We ran MACE-MPA-0+D3(BJ) (machine-learned potential) on Rb2TaNbO6 [#6] and found that its energy of formation is -2.68 eV per atom. We ran AM05 on zinc-blende AlP [#216] and found that its shear modulus (Hill average) is 46.09 GPa, its Young's modulus (Hill average) is 116.8 GPa, its elastic constant C11 is 125.8 GPa, its elastic constant C12 is 62.63 GPa and its elastic constant C44 is 59.38 GPa. When ScTaO4 [#119] is calculated with GW (G0W0 from PBE), the calculated band gap is 4.20 eV. We ran PET-OMat-S (machine-learned potential) on LiAu [#166] and found that its energy of formation is -0.42 eV per atom.